{"formula": "an O vacancy near the interface of orthorhombic Hf0.5Zr0.5O2(100) on amorphous SiO2", "case": "4.5 Å into the orthorhombic Hf0.5Zr0.5O2 from interface 2, at a site bonded to 1 Hf + 2 Zr", "xc": "DFT-r2SCAN", "remark": "one site in one model; shallow levels aren't counted", "stable charge with the Fermi level at the VBM of orthorhombic Hf0.5Zr0.5O2 [e]": 2, "stable charge with the Fermi level at the CBM of orthorhombic Hf0.5Zr0.5O2 [e]": -2}
{"formula": "InGaZnO4 in a low-density amorphous state at 5.24 g/cm³", "case": "H atom (neighbours Zn at 1.60 Å (which has 3 O); nearest O at 2.71 and 2.73 Å) at interstitial H (charge -1; as H on metal; nearest metals Zn at 1.6 Å, Zn at 2.6 Å, Ga at 2.7 Å, Zn at 3.1 Å and In at 3.1 Å)", "xc": "DFT-r2SCAN", "remark": "such values missed their lab check, which had only other elements; a learned potential made the glass; usually not the lowest form at this charge", "quadrupole coupling C_Q of ²H [MHz]": 0.056, "field-gradient asymmetry η": 0.04}